BaGeO3 (space group Cmcm) by HSE06 hybrid DFT → ΔH_f -2.3 eV atom⁻¹
orthorhombic LuScNi2 (space group Pmmn, #59) by r2SCAN meta-GGA → magnetic moment 0.0 Bohr magnetons per atom